{"formula": "amorphous Si2N2O functionalized with NH2 at 1.7/nm², OH at 3.4/nm² and NH at 3.4/nm²", "case": "BCl3 adsorbed, surface cell area 1.18 nm²", "xc": "transition-state theory on ωB97M-V//r²SCAN+rVV10", "remark": "not checked against measurements; includes a surface proton's move; one patch of a glass that a learned potential made; the slab has a lower form", "activation energy for molecular desorption from the Arrhenius equation at 250 °C [eV]": 1.45, "decadic logarithm of the molecular desorption rate constant in s⁻¹ at 150 °C": 0.6, "decadic logarithm of the molecular desorption rate constant in s⁻¹ at 250 °C": 3.9, "decadic logarithm of the molecular desorption rate constant in s⁻¹ at 350 °C": 6.2, "decadic logarithm of the molecular desorption rate constant in s⁻¹ at 450 °C": 7.8}
{"formula": "amorphous InGaZnO4", "case": "O atom (neighbours Zn at 1.93 Å (which has 4 O), Zn at 2.04 Å (5 O), In at 2.12 Å (5 O)), quenched sample no. 3, free of defects, convolved with a 1 eV broadening function, energies calibrated on the observed peak of ZnO", "xc": "r²SCAN with a full core hole", "remark": "such values missed their lab check; a learned potential made the glass", "X-ray absorption onset E_onset at the O K edge (0.25 Mb criterion) [eV]": 531.01, "intensity-weighted mean energy of the O K-edge absorption (528–548 eV) [eV]": 538.30, "energy position of peak 1 of 4 in the O K-edge X-ray absorption near-edge structure [eV]": 534.0, "O K-edge XAS peak position (peak 2 of 4) [eV]": 536.0, "O K-edge photoabsorption peak location (no. 3 of 4) [eV]": 539.0, "oxygen K-edge absorption peak energy (4th of 4 peaks) [eV]": 544.8}
{"formula": "Ti2N", "sg": "P42/mnm", "case": "dissolved Si, rich limits set by the pure elements or spontaneous vacancies, ignoring other compounds", "xc": "optB86b-vdW on r²SCAN geometries", "remark": "the same calculation in r2SCAN missed its lab check", "activation energy for Ti-vacancy-mediated diffusion at equilibrium under Ti-rich conditions, referenced to the most stable site [eV]": 7.48, "activation energy for Ti-vacancy-mediated diffusion at equilibrium under N-rich conditions, referenced to the most stable site [eV]": 3.43}
{"formula": "surface reaction Ta(NH2)Cl4(a) → Ta(NH)Cl4(a) + H(a) on the N termination of ε-TaN(10-11)", "xc": "r²SCAN+rVV10//rev-vdW-DF2", "remark": "this method puts whole depositions too far uphill; a bond is so stretched that an adsorbate may be little more than its pieces", "energy change of the surface reaction, each species adsorbed on its own [eV]": -1.12}